Calculated properties

compound, space group, functional, heat of formation [eV/atom]
orthorhombic CrCu₃Te₂Se₂, "Cmm2, #35", MS-B86bl, -0.17
tetragonal Mg₃Zn₃S₄Se₂, "P4mm, #99", BEEF-vdW, -0.93